Computed values

r2SCAN+rVV10 gives Re on Al's site in AlSb (F-43m) a shortest Re–Sb separation, defect charge +2 of 2.62 Å, a Re dopant offset from the lattice site at q = +2 of 0.08 Å, a shortest Re–Sb separation, defect charge 0 of 2.60 Å, a Re dopant offset from the lattice site at q = 0 of 0.03 Å, a shortest Re–Sb separation, defect charge -1 of 2.59 Å and a Re dopant offset from the lattice site at q = -1 of 0.12 Å.